First-principles data

PBEsol run on ordered Al₀.₅Ga₁.₅O₃ (Cm) finished: mean distance from Ga to its 4 nearest neighbours = 1.884 Å, mean distance from Al to its 4 nearest neighbours = 1.900 Å
r²SCAN+D4 run on ordered Hg₀.₅Zn₀.₅O (P3m1), (112̄0) facet, 3.4 Å thick layer (remark: doubtful) finished: computed smallest direct gap = 2.390 eV
PBEsol run on SbScSeTe₂, sheet (remark: doubtful) finished: electron affinity = 3.5 eV
LDA run on ordered W₀.₅Mo₀.₅SSe (P3m1), neutral S-site vacancy (site 2 of 4), pure-element reservoirs, 36-atom supercell (remark: doubtful: it includes the strain energy of another functional's geometry) finished: defect formation energy = 3.5 eV
PBE0@PBE run on 2H-MoTe2 (P63/mmc) finished: computed band gap = 1.7 eV [experiment: band gap = 1.0 eV (2H, indirect, bulk)]
PBE run on TaVH (Fdd2), (010) surface, 9.1 Å film finished: surface energy = 1.9 J/m²
PBE0 run on GaSc2AlO6 (R3) finished: computed band gap = 6.9 eV
RPBE run on VCr (Pm-3m), Ni substituting for Cr, 1 in 16 finished: density of states within about 0.4 eV of the Fermi level = 0.852 states/eV per atom
LDA run on InGaSb2 (P3m1), (11-20) surface, 6.7 Å film finished: computed smallest direct gap = 0.903 eV [experiment: bulk Ga0.5In0.5Sb (alloy, F-43m): band gap = 0.43 eV]
MACE-MPA-0+D3(BJ) (machine-learned potential) run on Hf4As2O4BrCl (P1) finished: volume = 16 Å³ per atom
PBEsol run on alpha-magnesium dihydride (P4₂/mnm), neutral Mg-site vacancy, 48-atom supercell finished: net spin moment of the cell = 1.999 μB, largest spin moment on one atom = 0.156 μB
PBE+D3(BJ) run on In3GaSe3S (Pm) finished: lowest optical phonon at the zone centre (negative if imaginary) = 43.56 cm⁻¹
PBE run on InN₃ScY (Imm2), (010) facet, 4.7 Å thick layer finished: ionization potential = 3.8 eV
PBE run on ordered Ga₀.₄Al₀.₆Sb (Cm), neutral Al-site vacancy (site 2 of 3), pure-element reservoirs, 30-atom supercell (remark: doubtful) finished: defect formation energy = 2.3 eV
PW91 run on GaAl5N6 (R3), neutral Ga-on-Al antisite (site 3 of 3), 48-atom cell, from the pure elements (remark: doubtful: it includes the strain energy of another functional's geometry) finished: defect formation energy = 2.0 eV
PBEsol run on ordered AlP₀.₄As₀.₆ (I4̄m2), (100) facet, 5.9 Å thick layer finished: mean distance to the nearest neighbour = 2.392 Å, distance between the film's outermost nuclei = 4.476 Å, shortest distance between two atoms = 2.345 Å
optB86b-vdW run on As₂BaCoFe (I4̄m2), (100) facet, 5.9 Å thick layer (remark: doubtful) finished: density of states within about 0.2 eV of the Fermi level = 1.133 states/eV per atom
PBE run on hcp elemental cadmium (P6₃/mmc), (0001) facet, 13.2 Å thick layer (remark: doubtful) finished: density of states within about 0.2 eV of the Fermi level = 0.256 states/eV per atom
MACE-MPA-0 (machine-learned potential) run on BiCuOTe (P4/nmm) finished: volume = 20 Å³ per atom
r²SCAN run on SnGeSeTe (Cm) finished: volume = 28 Å³ per atom
WC run on AlGaInP₃ (P3m1), (112̄0) facet, 5.9 Å thick layer (remark: doubtful: it includes the strain energy of another functional's geometry) finished: surface energy = 0.9 J/m²
PBE+D2 run on ordered Mg₀.₂₅Cd₀.₂₅Zn₀.₅O (P3m1), neutral Mg-site vacancy, 32-atom supercell (remark: doubtful: the moment doesn't fit the electron count, so bands are partly filled on this k-mesh) finished: computed widest gap near the Fermi level = 0.711 eV, computed gap between filled and empty levels = 0.000 eV
LDA run on ordered Ga₀.₅Al₀.₅As (C2), (100) facet, 8.1 Å thick layer finished: electron affinity = 4.1 eV
GFN1-xTB (tight binding) run on SiGe3C4 (P-43m) finished: shear modulus (Hill average) = 116.1 GPa, Young's modulus (Hill average) = 284.7 GPa, energy of mixing from SiC and GeC in the F-43m structure = -57.53 meV/atom, Poisson's ratio (Hill average) = 0.226, Vickers hardness (empirical estimate) = 17.53 GPa, longitudinal speed of sound in a polycrystal = 8.054 km/s